Simulation summary

wurtzite aluminium nitride (space group P6_3mc), vacancy–Y defect pair (V_N–Y_Al), charge +2, spin 1/2, about Cs symmetry, nucleus: Al with 4 N at 1.88 to 1.94 Å, 2.95 Å from the atom with the most spin, mean of 2 alike
functional: r2SCAN on HSE06 geometries
e²qQ/h of ²⁷Al: 3.82 MHz
atomic spin population (Voronoi partitioning): 0.004 electrons

α-aluminum(III) oxide (space group R-3c), Mn substitutional on Al, charge +1, spin 3/2, about C3 symmetry, nucleus: Al with 6 O at 1.84 to 1.99 Å, 2.82 Å from the atom with the most spin, mean of 3 alike
functional: DD-PBE0 on HSE06 geometries
e²qQ/h of ²⁷Al: -2.11 MHz
atomic spin population (Voronoi partitioning): 0.002 electrons